First-principles data

Formula	Case	Theory	Remark	Result
amorphous 4:1:1 indium-gallium-zinc oxide	Ga atom (bonded to 4 O; 3.73 Å from the defect) at interstitial H (charge +1; as a hydroxyl; nearest metals Zn at 2.2 Å, Zn at 2.3 Å, In at 2.7 Å, In at 2.7 Å and In at 2.8 Å)	r2SCAN	such values missed their lab check; a learned potential made the glass; includes a lasting rearrangement of the glass	⁷¹Ga C_Q -15.4 MHz; electric field gradient asymmetry parameter 0.46
InGaZnO₄ in the amorphous phase	Ga atom (bonded to 4 O; to 5 O without the defect; 3.98 Å from the defect) at an O vacancy holding two H (charge 0; as two H on metals; the missing O was bonded to 3 In and 1 Zn; nearest metals In at 1.8 Å, Zn at 2.0 Å, In at 2.2 Å, In at 2.6 Å and Ga at 3.5 Å)	HSE06 on r²SCAN geometries	such values missed their lab check; a learned potential made the glass; includes a lasting rearrangement of the glass; the sign means little, as η is near 1	⁷¹Ga C_Q -20.3 MHz
Ga₂O₃ in the amorphous phase	Ga atom (bonded to 5 O; to 4 O without the defect; 3.56 Å from the defect) at an O vacancy (charge +2; the missing O was bonded to 3 Ga; nearest metals Ga at 1.9 Å, Ga at 2.1 Å, Ga at 2.3 Å, Ga at 3.0 Å and Ga at 3.1 Å)	LAK on r²SCAN geometries	such values missed their lab check; a learned potential made the glass; includes a lasting rearrangement of the glass	⁷¹Ga C_Q 16.4 MHz
amorphous 1:2:1 indium-gallium-zinc oxide	Ga atom (bonded to 4 O; 3.21 Å from the defect) at interstitial H (charge -1; as H on metal; nearest metals Ga at 1.6 Å, Zn at 2.1 Å, Ga at 2.7 Å, Ga at 3.1 Å and Ga at 3.2 Å)	LAK on r²SCAN geometries	such values missed their lab check; a learned potential made the glass; usually not the lowest form at this charge; includes a lasting rearrangement of the glass	⁷¹Ga C_Q -8.1 MHz
amorphous In-Ga oxide (In:Ga = 1:5)	Ga atom (bonded to 4 O; 3.70 Å from the defect) at an O vacancy (charge 0; the missing O was bonded to 1 In and 2 Ga; nearest metals In at 1.5 Å, Ga at 1.8 Å, Ga at 2.5 Å, Ga at 3.4 Å and Ga at 3.7 Å)	LAK on r²SCAN geometries	such values missed their lab check; a learned potential made the glass	⁷¹Ga C_Q 15.6 MHz
amorphous Ga-Zn oxide (Ga:Zn = 5:1)	Ga atom (bonded to 4 O at 1.80 to 1.89 Å), defect-free, quenched sample 1	r²SCAN with semicore states	such values missed their lab check; a learned potential made the glass	⁷¹Ga C_Q 9.1 MHz
amorphous InGaO_x (In/Ga = 1/1)	Ga atom (bonded to 5 O at 1.88 to 2.16 Å), no defects, quench #2	HSE06 on r²SCAN geometries	such values missed their lab check; a learned potential made the glass	⁷¹Ga C_Q -10.2 MHz
amorphous 1:3:2 indium-gallium-zinc oxide	Ga atom (bonded to 4 O at 1.83 to 1.91 Å), no defects, quench #1	HSE06 on r²SCAN geometries	such values missed their lab check; a learned potential made the glass	⁷¹Ga C_Q -16.0 MHz